{"formula": "rhombohedral AlRbSbH", "sg": "No. 160", "case": "neutral Sb vacancy (V_Sb), 32-atom host supercell", "xc": "hybrid DFT (HSE06)", "calculated gap between filled and empty levels [eV]": 0.000}